DFT results

gas-phase reaction Ni(MeCp)2 → Ni(MeCp) + MeCp by PBE0-D3(BJ) → min. d(Ni-C) to the dissociating ligand, reactant structure 2.175 Å, maximum Ni–C bond distance to the dissociating ligand in the undissociated reactant 2.187 Å, total Mayer-Wiberg bond order to the leaving ligand 0.89, Bader charge of the leaving ligand in the reactant -0.42 e, electronic bond dissociation energy without fragment relaxation 380 kJ mol⁻¹